Relaxed structures from a DFT study of interstitial Mo at the 90° Shockley partial in Si (Fd-3m)

They can include metastable forms and reference structures, such as a clean host or a free molecule. Learned potentials proposed many of the starting structures, and made any amorphous part.

The defect in the dipole's cell (MoSi576), relaxed in r2SCAN:
577
Lattice="18.8433 -18.9121 -0.0004 21.0148 18.9121 -0.0003 0 0 15.3992" pbc="T T T"
Si 16.458 -12.987 0.039
Si 23.083 -12.996 0.045
Si 18.672 -12.204 0.036
Si 25.256 -12.163 0.04
Si 11.942 -9.825 0.026
Si 18.634 -9.845 -0.001
Si 7.473 -6.654 0.047
Si 9.703 -5.785 0.044
Si 31.709 -2.777 0.039
Si 30.811 3.453 0.019
Si 30.76 5.844 0.029
Si 32.981 6.698 0.037
Si 26.257 9.055 0.004
Si 28.495 9.859 0.029
Si 15.153 12.183 0.019
Si 21.749 12.209 0.031
Si 17.331 13.006 0.027
Si 23.965 12.994 0.042
Si 21.007 -16.155 0.093
Si 16.56 -15.347 0.075
Si 9.693 -3.369 0.066
Si 5.062 -2.751 0.102
Si 26.052 -0.439 0.054
Si 31.368 -0.415 0.13
Si 35.363 2.766 0.081
Si 8.649 2.895 0.129
Si 4.341 3.564 0.098
Si 17.231 15.359 0.068
Si 23.866 15.355 0.081
Si 19.41 16.162 0.08
Si 37.937 -0.392 0.164
Si 2.479 0.4 0.178
Si 35.676 0.406 0.2
Si 4.736 -0.395 0.253
Si 9.092 0.617 0.532
Si 28.035 -0.67 1.439
Si 11.362 0.629 1.428
Si 15.747 -0.395 1.7
Si 26.341 -3.673 1.836
Si 13.146 -3.471 1.828
Si 19.887 -3.547 1.847
Si 28.521 -2.925 1.811
Si 15.446 -2.74 1.828
Si 22.118 -2.745 1.843
Si 22.375 -0.393 1.806
Si 18.011 0.395 1.77
Si 24.615 0.387 1.752
Si 18.288 2.745 1.827
Si 11.778 2.911 1.787
Si 27.29 3.449 1.825
Si 20.524 3.547 1.845
Si 13.993 3.598 1.808
Si 14.052 5.937 1.846
Si 21.93 -9.865 1.924
Si 15.293 -9.835 1.926
Si 28.515 -9.799 1.872
Si 17.523 -9.056 1.919
Si 24.122 -9.07 1.918
Si 30.723 -6.785 1.858
Si 17.552 -6.693 1.882
Si 24.121 -6.737 1.886
Si 26.318 -5.989 1.869
Si 13.082 -5.851 1.88
Si 19.783 -5.906 1.879
Si 32.883 -5.932 1.926
Si 24.979 2.723 1.851
Si 27.349 5.84 1.881
Si 20.632 5.907 1.876
Si 29.603 6.629 1.947
Si 16.258 6.708 1.868
Si 22.865 6.697 1.888
Si 9.685 6.797 1.865
Si 16.275 9.054 1.9
Si 22.897 9.061 1.919
Si 11.898 9.811 1.866
Si 25.129 9.845 1.931
Si 18.473 9.855 1.913
Si 18.432 12.21 1.946
Si 17.693 -16.145 2.007
Si 19.89 -15.356 2.01
Si 13.095 -13.006 1.97
Si 19.781 -13.003 1.967
Si 15.322 -12.206 1.96
Si 21.977 -12.214 1.964
Si 10.814 -9.021 1.954
Si 10.824 -6.617 1.958
Si 6.315 -5.887 1.977
Si 32.804 -3.583 1.957
Si 6.242 -3.515 2.014
Si 34.956 -2.749 1.99
Si 8.463 -2.649 2.027
Si 31.955 2.693 1.994
Si 5.439 2.765 2.034
Si 34.184 3.535 1.996
Si 7.569 3.656 2.042
Si 7.507 5.988 1.972
Si 29.609 9.034 1.953
Si 25.103 12.216 1.963
Si 20.632 13.001 1.959
Si 20.526 15.357 1.997
Si 22.725 16.147 2.012
Si 1.406 -0.404 2.095
Si 34.517 -0.411 2.103
Si 39.012 0.407 2.079
Si 32.182 0.329 2.204
Si 5.805 0.418 2.203
Si 8.086 -0.312 2.391
Si 12.379 -0.303 3.424
Si 27.783 0.341 3.539
Si 14.675 0.406 3.603
Si 29.609 -3.732 3.732
Si 12.023 -2.644 3.744
Si 19.067 -0.4 3.714
Si 25.554 -0.396 3.731
Si 21.314 0.408 3.736
Si 15 2.75 3.726
Si 10.777 3.759 3.739
Si 18.63 -9.848 3.85
Si 25.219 -9.835 3.847
Si 20.843 -9.059 3.844
Si 27.417 -9.061 3.803
Si 14.164 -9.049 3.847
Si 14.192 -6.667 3.81
Si 20.864 -6.702 3.811
Si 27.408 -6.744 3.791
Si 29.619 -6.042 3.763
Si 16.445 -5.903 3.802
Si 23.074 -5.905 3.807
Si 16.544 -3.54 3.762
Si 23.163 -3.55 3.779
Si 18.804 -2.753 3.768
Si 25.372 -2.76 3.755
Si 28.357 2.652 3.771
Si 21.61 2.757 3.769
Si 17.223 3.54 3.755
Si 23.876 3.543 3.772
Si 17.324 5.898 3.789
Si 23.974 5.906 3.808
Si 10.78 6.064 3.778
Si 12.998 6.743 3.776
Si 19.54 6.698 3.804
Si 26.231 6.666 3.81
Si 26.256 9.049 3.848
Si 12.996 9.064 3.792
Si 19.568 9.057 3.834
Si 21.784 9.848 3.848
Si 15.187 9.856 3.82
Si 15.145 12.198 3.846
Si 21.007 -16.157 3.942
Si 16.551 -15.352 3.923
Si 16.454 -12.992 3.889
Si 23.081 -12.999 3.895
Si 18.668 -12.208 3.886
Si 25.254 -12.167 3.891
Si 11.925 -9.849 3.877
Si 7.472 -6.656 3.897
Si 9.702 -5.786 3.895
Si 9.693 -3.37 3.916
Si 31.74 -2.864 3.92
Si 35.352 2.761 3.927
Si 30.708 3.376 3.893
Si 4.34 3.562 3.948
Si 30.709 5.793 3.887
Si 32.943 6.663 3.889
Si 28.493 9.857 3.878
Si 21.749 12.209 3.88
Si 17.327 13.008 3.871
Si 23.965 12.993 3.893
Si 17.22 15.361 3.909
Si 23.866 15.354 3.93
Si 19.401 16.161 3.922
Si 5.063 -2.751 3.951
Si 37.904 -0.396 3.985
Si 2.478 0.398 4.026
Si 35.626 0.396 4.009
Si 8.651 2.894 3.979
Si 4.737 -0.396 4.102
Si 31.244 -0.589 4.25
Si 9.097 0.617 4.382
Si 29.005 -0.63 5.231
Si 11.367 0.629 5.28
Si 28.616 -2.905 5.644
Si 15.745 -0.394 5.56
Si 18.006 0.396 5.637
Si 11.779 2.911 5.638
Si 28.516 -9.802 5.724
Si 30.719 -6.776 5.7
Si 17.548 -6.695 5.734
Si 24.151 -6.704 5.732
Si 13.081 -5.853 5.731
Si 19.778 -5.907 5.732
Si 26.354 -5.932 5.71
Si 26.404 -3.595 5.677
Si 13.145 -3.472 5.679
Si 19.88 -3.548 5.702
Si 15.445 -2.74 5.681
Si 22.11 -2.745 5.703
Si 22.345 -0.392 5.679
Si 24.572 0.413 5.673
Si 18.288 2.746 5.68
Si 24.954 2.751 5.706
Si 20.527 3.547 5.699
Si 27.256 3.491 5.704
Si 13.994 3.596 5.66
Si 14.054 5.935 5.695
Si 20.633 5.907 5.728
Si 27.331 5.867 5.743
Si 16.258 6.71 5.715
Si 22.867 6.695 5.739
Si 9.686 6.795 5.716
Si 16.274 9.058 5.741
Si 11.895 9.817 5.712
Si 13.09 -13.015 5.817
Si 19.785 -12.998 5.816
Si 15.316 -12.209 5.807
Si 21.982 -12.205 5.813
Si 21.941 -9.851 5.773
Si 15.289 -9.839 5.776
Si 17.52 -9.058 5.769
Si 10.811 -9.024 5.803
Si 24.136 -9.046 5.766
Si 10.823 -6.619 5.808
Si 32.9 -5.972 5.786
Si 6.315 -5.889 5.827
Si 32.834 -3.64 5.831
Si 34.969 -2.757 5.844
Si 31.952 2.666 5.84
Si 34.176 3.527 5.841
Si 7.509 5.987 5.821
Si 29.591 6.63 5.803
Si 29.607 9.034 5.804
Si 22.897 9.058 5.769
Si 25.131 9.836 5.781
Si 18.473 9.855 5.761
Si 18.431 12.21 5.791
Si 25.104 12.21 5.812
Si 20.631 13.002 5.806
Si 20.523 15.358 5.841
Si 17.692 -16.145 5.852
Si 19.89 -15.354 5.856
Si 6.242 -3.517 5.863
Si 8.463 -2.65 5.876
Si 1.393 -0.405 5.933
Si 38.99 0.403 5.908
Si 5.441 2.765 5.882
Si 7.57 3.656 5.89
Si 22.723 16.147 5.858
Si 34.595 -0.41 5.976
Si 5.81 0.418 6.048
Si 32.311 0.319 6.104
Si 8.088 -0.313 6.238
Si 28.041 0.316 7.247
Si 12.38 -0.303 7.28
Si 25.752 -0.397 7.503
Si 14.677 0.407 7.463
Si 27.417 -9.049 7.65
Si 27.414 -6.728 7.637
Si 29.631 -6.047 7.621
Si 29.633 -3.74 7.589
Si 16.545 -3.539 7.615
Si 23.194 -3.535 7.622
Si 18.804 -2.752 7.624
Si 25.414 -2.741 7.601
Si 12.023 -2.644 7.595
Si 19.073 -0.4 7.581
Si 21.323 0.408 7.616
Si 28.401 2.65 7.601
Si 15.001 2.752 7.58
Si 21.607 2.759 7.629
Si 17.224 3.542 7.608
Si 23.868 3.55 7.637
Si 10.775 3.757 7.589
Si 17.323 5.902 7.639
Si 10.78 6.061 7.628
Si 12.998 6.741 7.622
Si 12.998 9.062 7.636
Si 16.457 -12.989 7.736
Si 23.084 -12.995 7.743
Si 18.672 -12.203 7.734
Si 25.256 -12.162 7.739
Si 11.928 -9.846 7.726
Si 18.636 -9.843 7.698
Si 25.223 -9.829 7.694
Si 20.85 -9.052 7.693
Si 14.166 -9.046 7.697
Si 7.471 -6.656 7.747
Si 14.193 -6.666 7.66
Si 20.878 -6.693 7.659
Si 16.446 -5.902 7.654
Si 23.092 -5.892 7.653
Si 9.702 -5.786 7.744
Si 30.73 3.383 7.741
Si 30.72 5.798 7.733
Si 23.97 5.911 7.668
Si 19.541 6.696 7.656
Si 26.228 6.667 7.68
Si 32.95 6.668 7.737
Si 26.255 9.05 7.708
Si 19.568 9.056 7.684
Si 15.194 9.839 7.674
Si 21.784 9.846 7.698
Si 28.492 9.858 7.729
Si 15.16 12.172 7.705
Si 21.748 12.207 7.727
Si 17.334 13.002 7.721
Si 23.965 12.99 7.741
Si 21.01 -16.155 7.787
Si 16.558 -15.348 7.769
Si 9.692 -3.37 7.766
Si 31.77 -2.89 7.777
Si 5.062 -2.752 7.798
Si 37.937 -0.394 7.846
Si 35.361 2.76 7.772
Si 8.649 2.894 7.829
Si 4.342 3.565 7.795
Si 17.235 15.355 7.76
Si 23.866 15.351 7.777
Si 19.412 16.16 7.773
Si 4.738 -0.396 7.942
Si 2.482 0.4 7.86
Si 35.677 0.402 7.88
Si 31.341 -0.604 8.108
Si 9.09 0.616 8.232
Si 29.103 -0.605 9.075
Si 11.358 0.629 9.129
Si 15.754 -0.394 9.419
Si 30.733 -6.793 9.548
Si 26.431 -3.571 9.534
Si 13.145 -3.47 9.529
Si 19.902 -3.54 9.548
Si 28.646 -2.877 9.497
Si 15.446 -2.739 9.533
Si 22.141 -2.738 9.548
Si 22.463 -0.392 9.513
Si 18.023 0.396 9.503
Si 24.741 0.406 9.484
Si 18.289 2.747 9.535
Si 24.991 2.749 9.549
Si 11.777 2.91 9.489
Si 13.991 3.601 9.51
Si 14.051 5.941 9.547
Si 15.296 -9.834 9.624
Si 21.947 -9.845 9.622
Si 28.516 -9.798 9.57
Si 17.527 -9.052 9.618
Si 24.143 -9.039 9.615
Si 17.558 -6.689 9.582
Si 24.162 -6.694 9.581
Si 32.913 -5.986 9.638
Si 13.081 -5.851 9.58
Si 19.791 -5.9 9.58
Si 26.365 -5.915 9.56
Si 20.527 3.545 9.559
Si 27.291 3.452 9.558
Si 27.351 5.84 9.596
Si 20.632 5.906 9.583
Si 16.257 6.709 9.568
Si 22.865 6.696 9.596
Si 9.684 6.797 9.564
Si 16.275 9.055 9.6
Si 22.895 9.06 9.623
Si 11.901 9.805 9.56
Si 25.129 9.839 9.637
Si 18.474 9.853 9.612
Si 18.435 12.206 9.642
Si 17.705 -16.14 9.697
Si 19.9 -15.348 9.704
Si 13.099 -13.009 9.664
Si 19.791 -12.993 9.664
Si 15.325 -12.204 9.655
Si 21.987 -12.199 9.662
Si 10.813 -9.022 9.652
Si 10.823 -6.617 9.657
Si 6.313 -5.887 9.677
Si 32.861 -3.657 9.683
Si 6.239 -3.515 9.713
Si 34.989 -2.761 9.696
Si 8.46 -2.649 9.726
Si 31.973 2.667 9.688
Si 5.437 2.765 9.732
Si 34.193 3.532 9.687
Si 7.567 3.657 9.74
Si 7.507 5.988 9.67
Si 29.602 6.63 9.651
Si 29.609 9.035 9.653
Si 25.102 12.212 9.665
Si 20.634 12.998 9.657
Si 20.53 15.354 9.692
Si 22.728 16.147 9.707
Si 1.424 -0.403 9.778
Si 34.636 -0.41 9.834
Si 39.042 0.413 9.75
Si 5.799 0.418 9.899
Si 32.356 0.325 9.963
Si 8.081 -0.312 10.089
Si 12.371 -0.302 11.125
Si 28.135 0.271 11.13
Si 14.664 0.41 11.305
Si 29.659 -3.758 11.424
Si 12.02 -2.644 11.444
Si 19.134 -0.401 11.431
Si 25.851 -0.422 11.384
Si 14.998 2.753 11.428
Si 10.773 3.759 11.438
Si 18.641 -9.839 11.547
Si 25.224 -9.828 11.543
Si 14.173 -9.04 11.545
Si 20.855 -9.049 11.542
Si 27.419 -9.047 11.498
Si 14.198 -6.66 11.508
Si 20.884 -6.691 11.508
Si 27.421 -6.726 11.485
Si 29.644 -6.059 11.462
Si 16.453 -5.897 11.501
Si 23.098 -5.892 11.503
Si 16.553 -3.534 11.461
Si 23.205 -3.537 11.474
Si 18.818 -2.749 11.468
Si 25.427 -2.746 11.473
Si 21.424 0.399 11.461
Si 28.466 2.658 11.469
Si 21.636 2.756 11.477
Si 17.221 3.544 11.458
Si 23.897 3.533 11.48
Si 17.322 5.902 11.491
Si 23.979 5.899 11.515
Si 10.778 6.064 11.477
Si 12.995 6.748 11.477
Si 19.538 6.701 11.507
Si 26.235 6.653 11.523
Si 12.994 9.07 11.495
Si 19.567 9.059 11.536
Si 15.192 9.844 11.531
Si 21.783 9.849 11.55
Si 21.007 -16.154 11.64
Si 16.575 -15.339 11.616
Si 16.468 -12.98 11.584
Si 23.083 -12.995 11.594
Si 18.68 -12.198 11.583
Si 25.256 -12.161 11.589
Si 11.935 -9.838 11.574
Si 7.471 -6.654 11.596
Si 9.701 -5.785 11.593
Si 9.69 -3.37 11.616
Si 31.793 -2.897 11.617
Si 35.385 2.772 11.615
Si 30.771 3.402 11.595
Si 4.34 3.565 11.646
Si 30.736 5.81 11.58
Si 32.963 6.679 11.585
Si 26.26 9.043 11.557
Si 28.493 9.859 11.577
Si 15.158 12.179 11.569
Si 21.748 12.21 11.581
Si 17.338 12.997 11.573
Si 23.964 12.995 11.593
Si 17.241 15.347 11.613
Si 23.865 15.355 11.63
Si 19.418 16.158 11.623
Si 5.061 -2.75 11.65
Si 37.994 -0.391 11.677
Si 2.476 0.4 11.724
Si 35.766 0.42 11.694
Si 8.648 2.895 11.678
Si 4.734 -0.395 11.801
Si 31.392 -0.605 11.942
Si 9.088 0.617 12.082
Si 29.173 -0.744 12.908
Si 11.357 0.629 12.978
Si 15.748 -0.393 13.249
Si 28.642 -2.959 13.336
Si 18.014 0.397 13.32
Si 11.775 2.911 13.338
Si 28.517 -9.796 13.42
Si 30.722 -6.767 13.418
Si 17.558 -6.689 13.431
Si 24.159 -6.702 13.433
Si 19.789 -5.906 13.428
Si 26.363 -5.93 13.412
Si 13.083 -5.849 13.429
Si 26.417 -3.595 13.397
Si 13.146 -3.469 13.376
Si 19.893 -3.548 13.397
Si 22.136 -2.769 13.402
Si 15.447 -2.738 13.377
Si 22.497 -0.432 13.407
Si 24.768 0.424 13.367
Mo 27.147 1.028 13.415
Si 18.294 2.747 13.377
Si 24.983 2.753 13.415
Si 20.535 3.548 13.397
Si 27.355 3.486 13.419
Si 13.989 3.599 13.359
Si 14.051 5.938 13.396
Si 20.633 5.908 13.426
Si 16.256 6.71 13.42
Si 22.869 6.693 13.44
Si 9.685 6.799 13.413
Si 11.896 9.824 13.42
Si 13.116 -12.988 13.513
Si 19.787 -12.996 13.516
Si 15.338 -12.193 13.504
Si 21.984 -12.203 13.513
Si 15.301 -9.826 13.474
Si 21.944 -9.849 13.472
Si 10.817 -9.018 13.501
Si 17.53 -9.05 13.467
Si 24.14 -9.045 13.465
Si 10.825 -6.615 13.506
Si 32.904 -5.964 13.499
Si 6.314 -5.888 13.527
Si 34.985 -2.766 13.541
Si 32.026 2.701 13.517
Si 34.228 3.559 13.533
Si 27.358 5.861 13.458
Si 7.508 5.989 13.52
Si 29.619 6.639 13.499
Si 29.611 9.042 13.501
Si 16.274 9.055 13.453
Si 22.898 9.057 13.47
Si 25.13 9.84 13.481
Si 18.473 9.855 13.465
Si 18.433 12.21 13.499
Si 25.103 12.213 13.512
Si 20.632 13.003 13.51
Si 20.528 15.359 13.548
Si 17.697 -16.142 13.555
Si 19.894 -15.351 13.558
Si 32.837 -3.629 13.557
Si 6.24 -3.515 13.564
Si 8.461 -2.649 13.576
Si 1.406 -0.402 13.645
Si 34.748 -0.405 13.623
Si 39.012 0.408 13.629
Si 5.439 2.766 13.582
Si 7.568 3.658 13.59
Si 22.726 16.15 13.562
Si 32.543 0.381 13.692
Si 5.802 0.419 13.751
Si 8.083 -0.312 13.94
Si 12.377 -0.302 14.972
Si 29.119 0.335 15.074
Si 14.672 0.408 15.149
Si 19.087 -0.401 15.248
Si 27.419 -9.05 15.348
Si 27.414 -6.73 15.341
Si 29.628 -6.025 15.34
Si 29.608 -3.712 15.319
Si 23.195 -3.55 15.329
Si 16.549 -3.535 15.309
Si 18.809 -2.752 15.315
Si 25.4 -2.733 15.309
Si 12.023 -2.644 15.293
Si 21.344 0.409 15.278
Si 28.542 2.665 15.341
Si 15 2.752 15.274
Si 21.622 2.761 15.32
Si 17.223 3.542 15.303
Si 23.886 3.539 15.343
Si 10.774 3.759 15.288
Si 17.323 5.899 15.339
Si 10.778 6.064 15.327
Si 12.996 6.744 15.325
Si 12.996 9.065 15.342
Si 25.222 -9.83 15.395
Si 20.848 -9.057 15.393
Si 14.178 -9.033 15.395
Si 14.199 -6.657 15.359
Si 20.875 -6.699 15.358
Si 16.452 -5.897 15.35
Si 23.088 -5.904 15.355
Si 23.975 5.903 15.362
Si 19.539 6.699 15.354
Si 26.227 6.672 15.378
Si 19.568 9.058 15.385
Si 15.19 9.846 15.381
Si 21.784 9.848 15.397
